AgSn2 in Fm-3m; r2SCAN; N(E) within ~0.4 eV of EF: 0.467 states/eV per atom
NiSeS in P2_1/c, no. 14, (001) face, thickness t = 11.4 Å; PBEsol; γ_surf: 0.36 J m-2
Sn2GeSe6 in P-31m, no. 162, two-dimensional structure, 2L; HSE06@PBE; CBM depth below vacuum: 5.35 eV
Mg-Ir-Al compound MgIrAl2 in Fm-3m, no. 225; PBE (remark: doubtful); N(E) within ~0.4 eV of EF: 0.241 states/eV per atom